DFT results

When a Ru interstitial defect (Ruᵢ) in HfO₂ (space group Pca2₁) (most stable configuration on the diffusion path) is calculated with DFT-PBEsol (remark: a rival form or path lies close; the supercell may bias an open shell's anisotropy; not checked against measurements), the minimum principal component of the elastic dipole tensor, charge state +1, Fermi level at the valence band maximum (positive for expansion) is 17.8 eV, the middle eigenvalue of the elastic dipole tensor, charge state +1, EF at the valence band maximum (positive for lattice expansion) is 19.6 eV and the highest principal component of the elastic dipole tensor, P_max (charge state +1, Fermi level at the valence band maximum, positive for expansion of the host) is 26.0 eV.

When a Si atom occupying an In lattice site paired with the O self-interstitial (Si_In–Oᵢ) in cubic In₂O₃ (lowest-energy configuration for each charge state) is calculated with DD-r²SCAN (remark: the supercell may bias an open shell's anisotropy; not checked against measurements), the minimum principal component of the elastic dipole tensor, charge state +2, Fermi level at the valence band maximum (positive for expansion) is -10.6 eV, the middle eigenvalue of the elastic dipole tensor, charge state +2, EF at the valence band maximum (positive for lattice expansion) is -4.1 eV and the highest principal component of the elastic dipole tensor, P_max (charge state +2, Fermi level at the valence band maximum, positive for expansion of the host) is 4.2 eV.

When Re on Ga's site in InGaZnO4 (space group P2/m) (with its cations ordered, in its lowest form at each charge) is calculated with DD-r²SCAN (remark: not checked against measurements), the minimum principal component of the elastic dipole tensor, charge state +4, Fermi level at the valence band maximum (positive for expansion) is 14.1 eV, the middle eigenvalue of the elastic dipole tensor, charge state +4, EF at the valence band maximum (positive for lattice expansion) is 21.4 eV and the highest principal component of the elastic dipole tensor, P_max (charge state +4, Fermi level at the valence band maximum, positive for expansion of the host) is 34.5 eV.

When substitutional N paired with a N interstitial defect (N_Si–Nᵢ) in diamond cubic Si (space group Fd3̄m) (lowest-energy configuration for each charge state) is calculated with DFT-HSE06, the lowest principal elastic dipole moment at charge 0 (positive sign: defect expands the lattice) is -22.4 eV, the second-largest principal component of the elastic dipole tensor for charge state 0 (positive if the defect expands the lattice) is -9.6 eV and the largest eigenvalue of the defect force-dipole tensor at charge 0 (positive when the defect expands the lattice) is -5.3 eV.

When interstitial Co in 4H-SiC (space group P63mc) (in its lowest form at each charge) is calculated with DD-r²SCAN (remark: not checked against measurements), the minimum principal component of the elastic dipole tensor, charge state -1, Fermi level at the valence band maximum (positive for expansion) is 9.8 eV, the middle eigenvalue of the elastic dipole tensor, charge state -1, EF at the valence band maximum (positive for lattice expansion) is 9.8 eV and the highest principal component of the elastic dipole tensor, P_max (charge state -1, Fermi level at the valence band maximum, positive for expansion of the host) is 14.5 eV.

When a C atom occupying a N lattice site paired with a Li atom occupying an Al lattice site (C_N–Li_Al) in wurtzite AlN (space group P6₃mc) (lowest-energy configuration for each charge state) is calculated with DFT-HSE06 (remark: not checked against measurements), the minimum principal component of the elastic dipole tensor, charge state -2, Fermi level at the valence band maximum (positive for expansion) is -6.2 eV, the middle eigenvalue of the elastic dipole tensor, charge state -2, EF at the valence band maximum (positive for lattice expansion) is 20.2 eV and the highest principal component of the elastic dipole tensor, P_max (charge state -2, Fermi level at the valence band maximum, positive for expansion of the host) is 20.2 eV.

We ran DD-r²SCAN on Ag on Ga's site in wurtzite GaN (space group P63mc) (in its lowest form at each charge) (remark: not checked against measurements) and found that its minimum principal component of the elastic dipole tensor, charge state -1, Fermi level at the valence band maximum (positive for expansion) is 8.7 eV, its middle eigenvalue of the elastic dipole tensor, charge state -1, EF at the valence band maximum (positive for lattice expansion) is 11.5 eV and its highest principal component of the elastic dipole tensor, P_max (charge state -1, Fermi level at the valence band maximum, positive for expansion of the host) is 11.5 eV.

When interstitial H next to interstitial O in monoclinic ZrO2 (space group P21/c) (in its lowest form at each charge) is calculated with DD-r²SCAN (remark: not checked against measurements), the minimum principal component of the elastic dipole tensor, charge state -1, Fermi level at the valence band maximum (positive for expansion) is 3.2 eV, the middle eigenvalue of the elastic dipole tensor, charge state -1, EF at the valence band maximum (positive for lattice expansion) is 5.4 eV and the highest principal component of the elastic dipole tensor, P_max (charge state -1, Fermi level at the valence band maximum, positive for expansion of the host) is 10.3 eV.

We ran DFT-HSE06 on Y on Hf's site in HfSiO4 (space group I41/amd) (in its lowest form at each charge) (remark: not checked against measurements) and found that its minimum principal component of the elastic dipole tensor, charge state -1, Fermi level at the valence band maximum (positive for expansion) is 12.9 eV, its middle eigenvalue of the elastic dipole tensor, charge state -1, EF at the valence band maximum (positive for lattice expansion) is 12.9 eV and its highest principal component of the elastic dipole tensor, P_max (charge state -1, Fermi level at the valence band maximum, positive for expansion of the host) is 13.6 eV.